First-principles data

1. Sc<sub>3</sub>SbI<sub>6</sub> (P-6, no. 174): hybrid DFT (HSE06) computed bandgap energy 1.13 eV
2. Mn<sub>4</sub>Se<sub>3</sub>S (R3m, no. 160): DFT-PBE formation energy per atom -0.51 eV atom⁻¹
3. Cu<sub>3</sub>CdO<sub>6</sub>H<sub>6</sub>Cl<sub>2</sub> (R-3m, no. 166): r2SCAN+rVV10 net magnetization 0.00 μB/atom
4. FeCoO<sub>3</sub> (R3c, no. 161): DFT (r2SCAN) maximum altermagnetic splitting ΔE<sub>max</sub> 0.17 eV, energy of the lowest non-altermagnetic order relative to the lowest altermagnetic order 70.4 meV per magnetic atom
5. TiZrTe<sub>4</sub> (P2/m, no. 10): r2SCAN+D4 net magnetization 0.00 μB/atom
6. gamma-TaON: DFT-PBE mass per unit volume 8.51 g/cc, ΔE vs. competing phases 9 meV per atom, cohesive energy 7.41 eV atom⁻¹
7. ScZnLiN<sub>2</sub> (P3m1, no. 156): r2SCAN+rVV10 net magnetization 0.00 μB/atom
8. CeNi4Zn (P-6m2): DFT (r2SCAN) mass per unit volume 8.72 g/cc, cohesive energy 4.31 eV atom⁻¹, DOS at E<sub>F</sub> 0.931 per eV per atom
9. RuCrSr<sub>2</sub>O<sub>6</sub> (R-3, no. 148): r2SCAN+rVV10 atomic volume 11.6 Å3/atom
10. rhombohedral CsGeCl<sub>3</sub> (R3m, no. 160): the Wannier-Mott model (on r2SCAN's masses and permittivity) (remark: by the Wannier-Mott model) computed exciton binding energy included in the optical gap 0.14 eV
11. ScOCl (P4/nmm, no. 129): hybrid DFT (HSE06) computed minimum direct band gap 5.83 eV
12. AlAu<sub>3</sub> (Pm-3m, no. 221): DFT (r2SCAN) atomic volume 16.8 Å3/atom
13. MgVReO7 (R3): DFT (r2SCAN) net magnetization 0.00 μB/atom
14. IrAsSe (P2<sub>1</sub>3, no. 198): DFT-PBE atomic volume 18.1 Å3/atom
15. Fe<sub>2</sub>Mn<sub>3</sub>B<sub>2</sub> (Amm2, no. 38): DFT-PBE mass per unit volume 7.35 g/cc, ΔE vs. competing phases 101 meV per atom, cohesive energy 5.08 eV atom⁻¹, DOS at E<sub>F</sub> 0.74 per eV per atom
16. CrLaSrO<sub>4</sub> (I4mm, no. 107): r2SCAN+U atomic volume 13.3 Å3/atom
17. Na3Fe2O4 (C2221), transition: Curie: r2SCAN linear response θ<sub>CW</sub> (linear response) -688 K, linear-response magnon bandwidth W 102 meV, linear-response spin-wave stiffness constant 1241 meV Å²
18. AuAgCs<sub>2</sub>Cl<sub>6</sub> (C2/c, no. 15): r2SCAN+rVV10 mass per unit volume 4.46 g/cc, cohesive energy 2.93 eV atom⁻¹
19. Mn<sub>12</sub>NiCl<sub>21</sub>F<sub>5</sub> (P1, no. 1): r2SCAN+U+rVV10 net magnetization 1.49 μB/atom
20. LiGaC<sub>2</sub>O<sub>6</sub> (R-3, no. 148): DFT (r2SCAN) modulus of rigidity (G) 55 GPa, Young's modulus 137 GPa
21. TaTiCsO<sub>5</sub> (C2/m, no. 12): DFT (r2SCAN) net magnetization 0.00 μB/atom
22. Cr<sub>3</sub>W<sub>3</sub>B<sub>2</sub>C (P-62m, no. 189): DFT-PBE bulk elastic modulus 330 GPa
23. SnTi<sub>6</sub>Sb (Pm-3, no. 200): DFT-PBE net magnetization 0.00 μB/atom
24. Os<sub>2</sub>GdCP (Cmcm, no. 63): DFT (r2SCAN) maximum local magnetic moment 6.97 Bohr magnetons, net magnetization 0.00 T, magnitude of the spin polarisation of the Fermi-level density of states 0.0 %, energy by which FM order is favored over the best competing order -7 meV per magnetic atom
25. LuB<sub>3</sub>O<sub>6</sub> (Pca2<sub>1</sub>, no. 29): G₀W₀@r2SCAN computed difference between the direct and fundamental G0W0 band gaps without excitonic effects 0.17 eV
26. Ti<sub>3</sub>O (Fddd, no. 70): DFT-PBEsol mass per unit volume 5.03 g/cc, DOS at E<sub>F</sub> 0.78 per eV per atom
27. Rh<sub>2</sub>MnNiO<sub>6</sub> (R3, no. 146): r2SCAN+U (remark: the magnetic order is undecided) maximum local magnetic moment 2.91 Bohr magnetons, net magnetization 0.58 T, energy by which FM order is favored over the best competing order 0.0 meV per magnetic atom
28. Pt<sub>2</sub>PaY (Pmma, no. 51): DFT (r2SCAN) formation energy per atom -1.18 eV atom⁻¹
29. Co<sub>4</sub>ScSi<sub>2</sub> (P4<sub>2</sub>/mnm, no. 136): DFT (r2SCAN) maximum local magnetic moment 1.52 Bohr magnetons, net magnetization 0.74 T, magnitude of the spin polarisation of the Fermi-level density of states 29 %
30. W3ReC3 (P3m1): r2SCAN+rVV10 formation energy per atom -0.14 eV atom⁻¹
31. Ni<sub>2</sub>LiCs<sub>3</sub>O<sub>4</sub> (I4/mmm, no. 139): DFT (r2SCAN) atomic volume 26.5 Å3/atom
32. InCd<sub>3</sub>KO<sub>5</sub> (R3m, no. 160): DFT (r2SCAN) formation energy per atom -1.41 eV atom⁻¹